{"formula": "WTa2Mo6", "sg": "P-31m", "xc": "LAK", "formation energy from the elements [eV/atom]": -0.1}
{"formula": "monoclinic Ni6Ru3W2Mo", "sg": "#12", "xc": "GAM", "formation energy from the elements [eV/atom]": 0.0}
{"formula": "cubic NiRhZr6", "sg": "#200", "xc": "DFT-PBEsol", "formation energy from the elements [eV/atom]": -0.2}
{"formula": "Pb2Cd2S3Te", "sg": "Pm", "xc": "DFT (LDA)", "formation energy from the elements [eV/atom]": -0.4}